{"formula": "V_O defect in the vicinity of the interface between HfO2/SiO2 and Si0.75Ge0.25(001) coherently strained to Si", "case": "1.2 Å into the amorphous SiO2 from interface 1, the upper (001) face of Si0.75Ge0.25 against SiO2, total charge +1, reaction: among the atoms of Si-H-Si, a step that breaks Si-H and forms O-H", "xc": "HISS + transition-state theory with a kT/h prefactor", "remark": "one path at one site in one model; a more direct path may be much lower; not checked against measurements", "log10 of the zero-point-energy-corrected forward reaction frequency in Hz (s⁻¹) at 125 °C": -26.2, "log10 of the zero-point-energy-corrected forward reaction frequency in Hz (s⁻¹) at 400 °C": -10.0}
{"formula": "an O vacancy near the interface of HfO2 on Si(001)", "case": "0.3 Å into the amorphous HfO2 from interface 1, the upper (001) face of Si against HfO2, total charge 0, reaction: among the atoms of the O vacancy + H2, a step that breaks Si-H, Si-H and O-Hf and forms Si-H and Si-H", "xc": "HSE06 + transition-state theory with a kT/h prefactor", "remark": "one path at one site in one model; a more direct path may be much lower; not checked against measurements", "log10 of the zero-point-energy-corrected forward reaction frequency in Hz (s⁻¹) at 125 °C": -0.9, "log10 of the zero-point-energy-corrected forward reaction frequency in Hz (s⁻¹) at 400 °C": 5.0, "zero-point-corrected log10 of the reverse reaction rate in s⁻¹ at 125 °C": 2.9, "zero-point-corrected log10 of the reverse reaction rate in s⁻¹ at 400 °C": 7.2}
{"formula": "Ga dangling bond with two As and one O back-bond near the Al2O3/cation-terminated In0.5Ga0.5As(001) interface", "case": "0.5 Å into the In0.5Ga0.5As from interface 2, the lower cation-terminated (001) face of In0.5Ga0.5As against Al2O3, total charge 0, reaction: Ga-H → bare Ga + H in a nearby bond", "xc": "RPBE + transition-state theory with a kT/h prefactor", "remark": "one path at one site in one model; the bonds that change differ from those named; not checked against measurements", "log10 of the zero-point-energy-corrected forward reaction frequency in Hz (s⁻¹) at 125 °C": 1.7, "log10 of the zero-point-energy-corrected forward reaction frequency in Hz (s⁻¹) at 400 °C": 6.5}
{"formula": "O vacancy near the interface of amorphous Al2O3 on cubic bixbyite In2O3(001)", "case": "5.2 Å into the amorphous Al2O3 from interface 1, total charge +2, reaction: H in the O vacancy + H on a nearby anion → the vacancy + H2", "xc": "HSE06 + transition-state theory with a kT/h prefactor", "remark": "one path at one site in one model; not checked against measurements", "log10 of the zero-point-energy-corrected forward reaction frequency in Hz (s⁻¹) at 125 °C": 5.8, "log10 of the zero-point-energy-corrected forward reaction frequency in Hz (s⁻¹) at 400 °C": 8.9, "zero-point-corrected log10 of the reverse reaction rate in s⁻¹ at 125 °C": 9.7, "zero-point-corrected log10 of the reverse reaction rate in s⁻¹ at 400 °C": 11.2}
{"formula": "a regular In-O bond near the interface of amorphous Al2O3 on amorphous InGaZnO4", "case": "3.3 Å into the amorphous InGaZnO4 from interface 2, total charge 0, reaction: In-O + H2 → In-H + H-O", "xc": "r2SCAN+rVV10 + transition-state theory with a kT/h prefactor", "remark": "one path at one site in one model; may include a change elsewhere in the stack; not checked against measurements", "log10 of the zero-point-energy-corrected forward reaction frequency in Hz (s⁻¹) at 125 °C": -0.2, "log10 of the zero-point-energy-corrected forward reaction frequency in Hz (s⁻¹) at 400 °C": 5.4}
{"formula": "model 2 of the a-SiO2/a-InGaZnO4 interface with a nearby oxygen vacancy", "case": "5.4 Å into the amorphous SiO2 from interface 1, total charge 0, reaction: Si-Si + HCl → Si-Cl + H-Si", "xc": "r2SCAN+rVV10 + transition-state theory with a kT/h prefactor", "remark": "one path at one site in one model; may include a change elsewhere in the stack; not checked against measurements", "log10 of the zero-point-energy-corrected forward reaction frequency in Hz (s⁻¹) at 125 °C": -7.6, "log10 of the zero-point-energy-corrected forward reaction frequency in Hz (s⁻¹) at 400 °C": 1.0, "zero-point-corrected log10 of the reverse reaction rate in s⁻¹ at 125 °C": -2.9, "zero-point-corrected log10 of the reverse reaction rate in s⁻¹ at 400 °C": 3.8}
{"formula": "dangling bond on a Ge atom back-bonded to two Ge and one Si, near the interface between SiO2 and unstrained Si0.25Ge0.75(001)", "case": "0.5 Å into the Si0.25Ge0.75 from interface 2, total charge 0, reaction: Ge• + H2 → Ge-H + H", "xc": "LC-ωPBE + transition-state theory with a kT/h prefactor", "remark": "one path at one site in one model; the released atom ends up bonded, not free; more than one step, with one saddle converged; the same calculation in HSE06 missed its lab check", "log10 of the zero-point-energy-corrected forward reaction frequency in Hz (s⁻¹) at 125 °C": -2.4, "log10 of the zero-point-energy-corrected forward reaction frequency in Hz (s⁻¹) at 400 °C": 4.1}
{"formula": "an O vacancy near the interface of Si4O5N2 on Si(001)", "case": "0.3 Å into the amorphous Si4O5N2 from interface 1, total charge 0, reaction: Si-Si + HCl → Si-Cl + H-Si", "xc": "r2SCAN+rVV10 + transition-state theory with a kT/h prefactor", "remark": "one path at one site in one model; not checked against measurements", "log10 of the zero-point-energy-corrected forward reaction frequency in Hz (s⁻¹) at 125 °C": -6.2, "log10 of the zero-point-energy-corrected forward reaction frequency in Hz (s⁻¹) at 400 °C": 1.8, "zero-point-corrected log10 of the reverse reaction rate in s⁻¹ at 125 °C": -5.0, "zero-point-corrected log10 of the reverse reaction rate in s⁻¹ at 400 °C": 2.6}